Simulation summary

Within GGA-PBEsol, the (10-10) surface of CeNiZn (P-62m) (17.8 Å film) is found to have a D(E) averaged from about 0.2 eV below to about 0.2 eV above EF of 1.837 states/eV per atom, a spin polarization near the Fermi level of 27.64 % and a largest local spin magnetic moment μ_spin of 0.745 Bohr magnetons.
Within HSE, the (110) facet of In5S7 (C2/m) (slab thickness = 10.8 Å) is found to have a D(E) averaged from about 0.2 eV below to about 0.2 eV above EF of 0.232 states/eV per atom.
Within HSE, HfPdAu2 (Pmmn) is found to have a D(E) averaged from about 0.2 eV below to about 0.2 eV above EF of 0.301 states/eV per atom.
The (101) surface of Mg3Au2In (P4/mmm) (9.4 Å film) was studied in r²SCAN (remark: doubtful), where its D(E) averaged from about 0.2 eV below to about 0.2 eV above EF equals 0.315 states/eV per atom.
Within r²SCAN, Mg5Sc4 (I4/mmm) is found to have a D(E) averaged from about 0.2 eV below to about 0.2 eV above EF of 1.078 states/eV per atom.
The (110) surface of ScZr3Cu4 (P4/mmm) (4.5 Å film) was studied in HSE, where its D(E) averaged from about 0.2 eV below to about 0.2 eV above EF equals 0.724 states/eV per atom.
The (110) surface of EuHg (Pm-3m) (8.1 Å film) was studied in HISS (remark: doubtful), where its D(E) averaged from about 0.2 eV below to about 0.2 eV above EF equals 0.696 states/eV per atom.
The (001) facet of LaPd4Sn2 (P4_2/mnm) (slab thickness = 6.3 Å) was studied in rev-vdW-DF2, where its D(E) averaged from about 0.2 eV below to about 0.2 eV above EF equals 0.741 states/eV per atom.
Pt2CuIn4 (R-3m) was studied in GGA-PBEsol, where its D(E) averaged from about 0.2 eV below to about 0.2 eV above EF equals 0.437 states/eV per atom, its isotropic shear modulus μ (Hill approximation) equals 20.14 GPa, its Young's modulus E in the Hill approximation equals 56.49 GPa, its elastic constant C11 equals 107.1 GPa, its elastic constant C12 equals 85.84 GPa and its elastic constant C13 equals 85.15 GPa.
The (100) facet of TiB (Cmcm) (slab thickness = 9.8 Å) was studied in HSEsol, where its D(E) averaged from about 0.2 eV below to about 0.2 eV above EF equals 0.313 states/eV per atom.
Within GGA-PBEsol, a film with its surfaces parallel to the (100) planes of IrPTe (slab thickness of about 10 Å, indexed in the ordered cell, Te atoms nearest the surface replaced with S) is found to have a D(E) averaged from about 0.2 eV below to about 0.2 eV above EF of 0.449 states/eV per atom.
The (110) surface of Zr6C3O2 (C2/m) (14.1 Å film) was studied in HSE, where its D(E) averaged from about 0.2 eV below to about 0.2 eV above EF equals 0.320 states/eV per atom.